formula & theory & d_Ti–C of the adsorbed species [Å] \\
\hline
Ti(N(CH3)2)2CpN adsorbed on N/Ti-terminated TiN(100) & rev-vdW-DF2 & 2.46 \\